{"compound": "C10H11NO2", "space_group": "P-1", "method": "r²SCAN+rVV10", "m_e* (DOS) [mₑ]": 6.7, "electron effective density of states (Nc) at 300 K [per cm³]": 4.3e+20, "gap to the next-higher conduction band [eV]": 0.08, "m_h [mₑ]": 5.1, "density of states effective mass of holes [mₑ]": 5.8, "VB effective density of states at 300 K [per cm³]": 3.5e+20}
{"compound": "C22H26N4O2S2", "space_group": "P-1", "method": "r²SCAN+rVV10", "m_e* (DOS) [mₑ]": 6.8, "electron effective density of states (Nc) at 300 K [per cm³]": 4.4e+20, "gap to the next-higher conduction band [eV]": 0.02, "m_h [mₑ]": 34, "density of states effective mass of holes [mₑ]": 12, "VB effective density of states at 300 K [per cm³]": 1.1e+21}